First-principles data

When Mo on the W site (next to 2 C and 4 N) in monoclinic Nb2W2CN3 [Pm, monoclinic] (1-in-6 replacement) is calculated with DFT-PBEsol, the N(E) within ~0.4 eV of E_F is 0.224 states/eV per atom.
When the (100) surface of β-tin-type InSb [I-4m2] (11.6 Å film) is calculated with DFT-PBEsol, the N(E) within ~0.2 eV of E_F is 0.365 states/eV per atom.